{"compound": "adsorbed HF on Si-terminated TaSi2(10-12)", "method": "detailed balance with unit sticking on RPBE//rev-vdW-DF2", "remark": "the same calculation in rev-vdW-DF2 missed its lab check on binding energies", "log10 k_des (s⁻¹) at 200 °C": 13.3, "log10 k_des (s⁻¹) at 300 °C": 13.3, "log10 k_des (s⁻¹) at 400 °C": 13.3}
{"compound": "N(CH3)3 adsorbed on Ni-terminated δ-Ni2Si(100) (axes b < a < c)", "method": "detailed balance with unit sticking on rev-vdW-DF2", "remark": "this method missed its lab check on binding energies", "log10 k_des (s⁻¹) at 200 °C": 1.7, "log10 k_des (s⁻¹) at 300 °C": 4.3, "log10 k_des (s⁻¹) at 400 °C": 6.0}
{"compound": "adsorbed C2H2 on Si-terminated Mo5Si3(110)", "method": "detailed balance with unit sticking on r2SCAN+rVV10//rev-vdW-DF2", "remark": "the same calculation in rev-vdW-DF2 missed its lab check on binding energies", "log10 k_des (s⁻¹) at 200 °C": -13.3, "log10 k_des (s⁻¹) at 300 °C": -7.9, "log10 k_des (s⁻¹) at 400 °C": -4.2}
{"compound": "adsorbed MoF6 on Si-terminated Mo3Si(110)", "method": "detailed balance with unit sticking on RPBE//rev-vdW-DF2", "remark": "the same calculation in rev-vdW-DF2 missed its lab check on binding energies", "log10 k_des (s⁻¹) at 200 °C": 2.5, "log10 k_des (s⁻¹) at 300 °C": 4.7, "log10 k_des (s⁻¹) at 400 °C": 6.2}